Simulation summary

According to r²SCAN, interstitial H near the interface of pseudomorphic Al0.25Ga0.75N on GaN(0001) (0.1 Å into the Al0.25Ga0.75N from interface 2, the N face, (000-1), of GaN against Al0.25Ga0.75N, bonded to 1 Ga + 1 N at charge +1, bonded to 1 Al + 2 Ga at charge -1) (remark: one site in one model; one charge is only metastable; the same calculation in HSE06 missed its lab check) has a trap energy ET − EV for the +1/0 transition, with respect to the GaN valence band of 2.95 eV.
At the HISS level, a threefold-coordinated Ga atom with one dangling bond and three N neighbours, near the interface between SiO2 and the polar faces of GaN (d = 0.6 Å into GaN, interface 1: Ga-polar GaN(0001)/SiO2) (remark: one site in one model; the same calculation in HSE06 failed its lab check on Si and SiC) shows a trap energy ET − EV for the +1/0 transition, with respect to the GaN valence band of 3.41 eV.
According to r²SCAN, O-vacancy defect near the interface between Al2O3 and GaN(0001) (interface 2 between GaN (N face, (000-1)) and amorphous Al2O3, 3.2 Å into the Al2O3, 3 Al nearest neighbours) (remark: one site in one model; the glass itself may hold the carrier; includes a wider rearrangement of the stack; not converged with the cell's size; a lower structure may be missing; the same calculation in HSE06 missed its lab check) has a trap energy ET − EV for the +2/+1 transition, with respect to the GaN valence band of 2.09 eV.
At the r²SCAN level, an N-Ga3 dangling bond near the polar GaN/Si3N4 interfaces (d = 1.0 Å into GaN, interface 2: N-polar GaN(000-1)/Si3N4) (remark: one site in one model; the same calculation in HSE06 failed its lab check on Si and SiC) shows a trap energy ET − EV for the 0/-1 transition, with respect to the GaN valence band of 0.84 eV.